DFT results

Crystal & Symmetry & Case & Method & Remark & Result \\
\hline
alpha-Al2O3 & R-3c & Mn on Al's site, charge -1, spin 5/2, about C3 symmetry, nucleus: Al with 6 O at 1.90 to 1.93 Å, 2.76 Å from the atom with the most spin & HSE06 hybrid DFT & the isotropic part lacks core polarization & smallest-magnitude principal component of A(²⁷Al) -1.26 MHz; aluminum-27 A-tensor principal value ranked second by magnitude -1.26 MHz; principal ²⁷Al hyperfine coupling of largest magnitude 1.33 MHz \\
holmium-doped HfO₂ in the polar Pca2_1 phase, Ho on 6.25% of cation sites with compensating V_O on 1.56% of O sites & - & stress-free, one quasi-random Hf30Ho2O63 cell & HSE06 hybrid DFT & - & average clamped static dielectric constant 20.9; clamped static relative permittivity along a (long axis) 18.4; ε_22^S (static) 22.2; static relative permittivity ε_r along the polar c-axis at constant strain 22.2 \\
F ingress at the Si-terminated (110) face of Mo₃Si & - & the most weakly bound atom of an adsorbed layer of 10.3 F atoms/nm² (7 per cell), with the others left on the surface, from its most stable site on the surface to that up to 2.15 Å deep & rev-vdW-DF2 + harmonic transition-state theory & not checked against measurements; metastable, as a structure with another adatom moved lies lower; the saddle leads to a state with another adatom moved & decimal logarithm of the rate constant k in reciprocal seconds at 200 °C -41.3; decimal logarithm of the rate constant k in reciprocal seconds at 300 °C -31.9; decimal logarithm of the rate constant k in reciprocal seconds at 400 °C -25.4 \\
short-circuited Mo(110)/Hf₀.₅Zr₀.₅O₂(001)/Mo(110) capacitor with a polar Pca2_1 film & - & 8 cation planes thick, ordered alloy, bcc Mo strained to fit the film, abrupt single-domain model, polarization counted from cubic fluorite, with Ti in place of the metal of the electrode's first plane at its top interface, polarized toward the top interface & PBEsol on r2SCAN+rVV10 geometries & not checked against measurements; a band edge is near the Fermi level in r2SCAN+rVV10, so carriers may spill into the film & out-of-plane internal field E_int in the film (positive if parallel to the polarization) -5.5 MV/cm \\
CoSi & P2₁3 & unsupported (110) film with a thickness of 0.62 nm, made, 12 atomic layers, both faces Si-terminated and cut 0.58 Å above the next Co/Si layer, with 3.7 F atoms/nm² adsorbed in an ordered layer on the top face & r2SCAN meta-GGA & magnetic here, unlike the bulk, perhaps spuriously; functionals differ widely on its moments & maximum magnetic moment per atomic site 1.03 μ_B; min. on-site moment μ_min (negative if antiparallel to μ_max) -0.05 μ_B; net magnetic moment per 17-atom cell (sum of atomic moments) 3.36 μ_B \\
amorphous In2O3 & - & O atom (bonded to 5 In at 2.16 to 2.53 Å), defect-free, quenched sample 5 & r2SCAN meta-GGA & such values missed their lab check; a learned potential made the glass & oxygen-17 quadrupolar coupling C_Q -1.54 MHz; asymmetry parameter of the nuclear quadrupole interaction 0.88 \\
IrAl(001)/PbZr₀.₅Ti₀.₅O₃(001)/IrAl(001) capacitor (P4mm film, Ir-terminated electrodes) under short-circuit boundary conditions & - & 16 cation planes thick, ending in (Zr,Ti)O2 below and PbO above, ordered alloy, CsCl-type IrAl strained to fit the film, abrupt single-domain model, polarized toward the top interface & PBEsol on r2SCAN+rVV10 geometries & the same calculation in HSE06 missed its lab check; the electrode is strained by up to 5.7%; sensitive to the k-mesh & electron barrier Φ_e at the interface with negative bound polarization charge 1.03 eV; Schottky barrier for electrons Φ_Bn (P toward the contact) 0.96 eV; hole injection barrier at the electrode from which the polarization points away 1.37 eV; hole barrier Φ_h at the interface with positive bound polarization charge 1.44 eV \\
OH-covered monoclinic HfO₂(-111) (2.3 terminal OH nm⁻², 2.3 bridging OH nm⁻²) & - & band of the bend of OH bonded to Ga and Hf (the lower in wavenumber of 2 such; one mode per cell) at the reacting site after the step O-H* + GaEt3 → O-GaEt2* + C2H6, 1.3 nm² cell & r2SCAN+rVV10 & such values missed their lab check in r2SCAN+rVV10; the product may have lower forms & harmonic frequency 595 cm⁻¹; harmonic band position after H → D exchange 438 cm⁻¹ \\
amorphous In-Ga-Zn oxide (In:Ga:Zn = 1:3:2) & - & O atom (bonded to 2 In and 1 Ga; 2.81 Å from the defect) at an O vacancy (charge +2; the missing O was bonded to 1 In, 1 Ga and 2 Zn; nearest metals Ga at 2.0 Å, Zn at 2.1 Å, Zn at 2.5 Å, In at 2.7 Å and Ga at 3.5 Å) & r2SCAN meta-GGA & not checked against measurements; a learned potential made the glass; includes a lasting rearrangement of the glass; without the cell's charged background, about 0.2 eV higher per unit of positive charge; with the core hole its sign may differ & initial-state O 1s core-level binding energy shift relative to the O average in the defect-free film -0.19 eV; change in the atom's initial-state O 1s binding energy on introducing the defect 0.17 eV \\
O vacancy with added F near the amorphous HfO₂/amorphous SiO₂ interface & - & 2.0 Å into the amorphous HfO2 from interface 1 & HSE06 hybrid DFT & one site in one model; not checked against measurements & fluorine binding energy with respect to interstitial F 4.7 Å into amorphous HfO₂ (positive = bound), Fermi level at the conduction-band minimum of amorphous HfO₂ -2.84 eV \\
NiSi & Pnma & Ga_Si–O_Ni pair with O off-center, MnP type structure, 96-site supercell, 4.47 Å apart, on lattice sites 3.75 Å apart, sharing no host neighbours, O beside 3 Si & PBEsol on rescaled r2SCAN geometries & not checked against measurements; may include binding to the vacancy beside O & binding energy (positive for attraction) 0.024 eV \\
cell of 16 MgO formula units in the NaCl structure with 6 Be substituting for Mg & - & lowest arrangement found, stress-free, space group P1, pseudocubic axes a ≤ b ≤ c & GGA-PBEsol & the same calculation in r2SCAN+rVV10 missed its lab check; the rock-salt cell is probably only metastable; the rock-salt cell is far from its ideal form & soft-mode frequency ω_s in the a direction 589 cm⁻¹; soft TO mode frequency for E ∥ c 99 cm⁻¹; relative contribution of the soft mode to the lattice dielectric constant along c 0.57 \\